DFT results

compound; system; functional; remark; result
amorphous In-Ga-Zn oxide (In:Ga:Zn = 4:2:3); In atom (bonded to 5 O at 2.06 to 2.26 Å), defect-free, quenched sample 3; LAK on r²SCAN geometries; "such values missed their lab check, which had only other elements; a learned potential made the glass"; ¹¹⁵In nuclear quadrupole coupling constant (C_Q) -204 MHz
reaction Ru(C6H6)* → Ru* + C6H6* on Ru/Si-terminated CsCl-type RuSi(110); -; harmonic transition-state theory on optB88-vdW//rev-vdW-DF2; "the same calculation in rev-vdW-DF2 missed its lab check on barriers; only an estimate, as no saddle converged"; "log10 of the forward rate constant in s⁻¹ at 200 °C -4.5; log10 of the forward rate constant in s⁻¹ at 300 °C -1.4; log10 of the forward rate constant in s⁻¹ at 400 °C 0.8; base-10 logarithm of the per-site reverse rate constant in s⁻¹ at 300 °C and unit coverages 13.1"